Computed values

phosphosilicate glass (P/Si molar ratio 0.125, simulated as Si32P4O74), reaction P-O + HBr → P-Br + H-O of one molecule with one P-O bond, product of attack on P bonded to 4 O at one representative 1.56 Å bond, leaving O bonded to 1 P and 1 Si, 127° bond angle at that O | r2SCAN+rVV10 (remark: the glass is a bond-switching model) | Bader atomic charge Q of the attacked phosphorus centre: 3.29 e | Bader charge of the leaving oxygen: -1.49 e | AIM charge on the bromine atom from the reactant molecule: -0.35 e | partial charge (Bader) on the transferred H: 0.68 e